r2SCAN gives the point defect Li_{Mg} in tetragonal SrMg2In9 [P4/mmm] (1 out of 8) (remark: doubtful) a ΔE_sub of -0.47 eV.

r2SCAN gives the point defect Ni_{Pt} in monoclinic Ba2PtZn2 [C2/m] (1 out of 6) a ΔE_sub of 2.03 eV.

mBEEF gives Re substituting for Y in Y2BiO2 [I4/mmm] (1 in 10) (remark: doubtful: it includes the strain energy of another functional's geometry) a ΔE_sub of 9.58 eV.

PBEsol gives the point defect Ru_{Ir} (13-fold site) in tetragonal HfIr5Al4 [P4/mmm] (1 out of 20) a ΔE_sub of 0.68 eV.

PET-OMat-S (machine-learned potential) predicts that the point defect Zr_{Hf} in trigonal Hf2S [P-3m1] (1 out of 18) has a ΔE_sub of -0.15 eV.

r²SCAN+D3(BJ) gives the point defect Ti_{Bi} (site 2 of 2) in monoclinic BaBiO3 [C2/m] (1 out of 6) a ΔE_sub of -6.24 eV.

WC predicts that the point defect Te_{Se} in a sheet of Mg2SeI2 (1 out of 7) (remark: doubtful: it includes the strain energy of another functional's geometry) has a ΔE_sub of 0.98 eV.

r²SCAN+SOC predicts that the point defect Sn_{Ge} in trigonal CaPtGe [P31m] (1 out of 9) (remark: doubtful: it includes the strain energy of another functional's geometry) has a ΔE_sub of -0.14 eV.